When Ba2HfP2N6 [R-3m] is calculated with DFT-r2SCAN, the mean electron effective mass is 0.65 electron masses.